Computed values

Rb3Li2HgF9 (space group P-3m1) / DFT (r2SCAN) / separation of the two highest valence bands in the VBM spin channel: 0.00 eV
BaCu₄TiO₁₇P₄ (space group P42₁2) / DFT (r2SCAN) / separation of the two highest valence bands in the VBM spin channel: 0.01 eV
Pb₂Cm₂O₇ (space group Fd-3m) / DFT (r2SCAN) / separation of the two highest valence bands in the VBM spin channel: 0.17 eV
AgVS2 (space group C2/m) / DFT (r2SCAN) / separation of the two highest valence bands in the VBM spin channel: 0.23 eV
ScAgKBr₆ (space group C2) / r²SCAN+rVV10 / separation of the two highest valence bands in the VBM spin channel: 0.17 eV
In₂MnCaCl₆ (space group R-3) / r²SCAN+U+rVV10 / separation of the two highest valence bands in the VBM spin channel: 0.00 eV
K2BaNpF8 (space group I-4m2) / DFT (r2SCAN) / separation of the two highest valence bands in the VBM spin channel: 0.00 eV / energy offset to the valence-band maximum of the other spin channel: 2.65 eV
ZnFe₂Se₄O₁₂ (space group Pc) / r²SCAN+U / separation of the two highest valence bands in the VBM spin channel: 0.05 eV
FeMoO4 (space group C2) / r²SCAN+U / separation of the two highest valence bands in the VBM spin channel: 0.02 eV
SnCr₂K₂O₆ (space group C2/m) / r²SCAN+U / separation of the two highest valence bands in the VBM spin channel: 0.00 eV
In7Cr9S24 (space group Cm) / DFT (r2SCAN) / separation of the two highest valence bands in the VBM spin channel: 0.11 eV
MnO₅Se (space group C2/c) / r²SCAN+U / separation of the two highest valence bands in the VBM spin channel: 0.02 eV
Cs₂KCmF₆ (space group P-1) / DFT (r2SCAN) / separation of the two highest valence bands in the VBM spin channel: 0.00 eV / energy offset to the valence-band maximum of the other spin channel: 2.72 eV
MnN (space group P-1) / DFT (r2SCAN) / separation of the two highest valence bands in the VBM spin channel: 0.08 eV
MnLiP₂O₇ (space group C2) / r²SCAN+U / separation of the two highest valence bands in the VBM spin channel: 0.43 eV
NpO₂Br₂ (space group I4/mmm) / r²SCAN+rVV10 / separation of the two highest valence bands in the VBM spin channel: 0.00 eV
RuBaCl₆ (space group C2/c) / r²SCAN+rVV10 / separation of the two highest valence bands in the VBM spin channel: 0.03 eV
CrOSe (space group C2/m) / DFT (r2SCAN) / separation of the two highest valence bands in the VBM spin channel: 0.29 eV
RbLiUSe3 (space group Cmcm) / r²SCAN+rVV10 / separation of the two highest valence bands in the VBM spin channel: 0.00 eV
CoK₃Rb₃F₈ (space group R-3m) / r²SCAN+U / separation of the two highest valence bands in the VBM spin channel: 0.00 eV / energy offset to the valence-band maximum of the other spin channel: 0.90 eV
WMnLa₃O₆S₃ (space group P6₃/m) / DFT (r2SCAN) / separation of the two highest valence bands in the VBM spin channel: 0.01 eV
IrFe₂Sr₃O₉ (space group P-3m1) / r²SCAN+U / separation of the two highest valence bands in the VBM spin channel: 0.00 eV
Sr2SnIrO6 (space group P21/c) / DFT (r2SCAN) / separation of the two highest valence bands in the VBM spin channel: 0.00 eV
PaTb₃K₃S₈ (space group R-3m) / r²SCAN+rVV10 / separation of the two highest valence bands in the VBM spin channel: 2.31 eV / energy offset to the valence-band maximum of the other spin channel: 2.27 eV
VGa₂I₈ (space group C2/m) / r²SCAN+U+rVV10 / separation of the two highest valence bands in the VBM spin channel: 0.03 eV
V₂AmBiO₈ (space group I-4m2) / DFT (r2SCAN) / separation of the two highest valence bands in the VBM spin channel: 0.07 eV
NaTiO2 (space group C2/m) / r²SCAN+U / separation of the two highest valence bands in the VBM spin channel: 0.00 eV
Fe₂Ba₃TeO₉ (space group P6₃mc) / r²SCAN+U / separation of the two highest valence bands in the VBM spin channel: 0.00 eV
PuKRb₂O₅ (space group Immm) / DFT (r2SCAN) / separation of the two highest valence bands in the VBM spin channel: 0.08 eV
Cu₂O₅Se (space group C2/c) / DFT (r2SCAN) / separation of the two highest valence bands in the VBM spin channel: 0.15 eV
MoMgLa₂O₆ (space group P-1) / r²SCAN+U / separation of the two highest valence bands in the VBM spin channel: 0.00 eV
Ta₄MnSe₈ (space group F-43m) / DFT (r2SCAN) / separation of the two highest valence bands in the VBM spin channel: 0.00 eV